Simulation summary

| Compound | System | Functional | Remark | Quadrupole coupling C_Q of ⁷¹Ga [MHz] |
|---|---|---|---|---|
| low-density a-InGaZnO4 model with ρ = 4.75 g·cm⁻³ | Ga atom (bonded to 4 O at 1.81 to 1.89 Å) (the higher in coupling of 2 such), defect-free, melt-quenched sample 7 | LAK on r2SCAN geometries | such values missed their lab check; a learned potential made the glass; the sign means little, as η is near 1 | 17.3 |